Compound & Space group & Case & Theory & Remark & Result \\
\hline
palladium monogermanide (PdGe) & P63mc & on the lattice of PbGe & DFT-r2SCAN & - & density of states within about 0.2 eV of the Fermi energy 0.574 states/eV per atom \\
La3Zr3In2C2 & P-4m2 & on the lattice of Sr3Zr3In2C2 & DFT-PBEsol & - & density of states within about 0.2 eV of the Fermi energy 0.552 states/eV per atom \\
TiTaCV & R3m & - & DFT-PBE & - & density of states within about 0.2 eV of the Fermi energy 1.011 states/eV per atom; Fermi-surface average of v_F 2.652 10⁵ m/s \\
TiReGe & P-62m & +2% uniaxial strain along [11-20] & rSCAN & doubtful: the k-mesh, or the interpolation on it, may be too coarse & density of states within about 0.2 eV of the Fermi energy 0.215 states/eV per atom \\
WNbS2Te2 & P-6m2 & - & PBE+D3(BJ) & - & density of states within about 0.2 eV of the Fermi energy 0.667 states/eV per atom \\
CdHgTe2 & P4/mmm & +0.75% uniaxial strain along [001] & DFT-r2SCAN & - & density of states within about 0.2 eV of the Fermi energy 0.417 states/eV per atom \\
Ta2NbC3 & Immm & - & DFT-r2SCAN & - & density of states within about 0.2 eV of the Fermi energy 0.297 states/eV per atom \\
Li2AuSn & F-43m & +2.4% biaxial strain in the (111) plane, other dimensions held & DFT-r2SCAN & - & density of states within about 0.2 eV of the Fermi energy 0.256 states/eV per atom; Fermi-surface average of v_F 10.45 10⁵ m/s; ΔE vs. the undeformed cell 9.474 meV per atom; mean in-plane normal stress in the tension-positive convention 3.592 GPa \\